Simulation summary

According to TM, Y on the La site (YLa) in Zn₄Cu₂La [I4/mmm] (1 in every 4 substituted) (remark: doubtful: it includes the strain energy of another functional's geometry) has an energy of substitution of -0.25 eV.